initially bare RuAl(110), after adsorbing 8.0 I per nm², 1.00 nm² cell | r2SCAN+rVV10 (remark: from a provisional projection; r2SCAN+rVV10's magnetism here may be an artefact) | mean I-Ru ICOHP (added I bonded to 1 Al and 2 Ru) -1.60 eV | mean I-Ru bond order ICOBI (added I bonded to 1 Al and 2 Ru) 0.33 | mean I-Al ICOHP (added I bonded to 1 Al and 2 Ru) -3.38 eV | mean I-Al bond order ICOBI (added I bonded to 1 Al and 2 Ru) 0.47